## Sc3Te4 (R3m)
r2SCAN+rVV10 results
elastic shear modulus: 18 GPa
elastic modulus (E): 46 GPa